compound; symmetry; theory; remark; energy of mixing from Cd2SnSe4 and Cd2SnS4 in the I-42m structure [meV/atom]
Cd4Sn2SeS7; Pm; r²SCANh; doubtful: it includes the strain energy of another functional's geometry; 1.459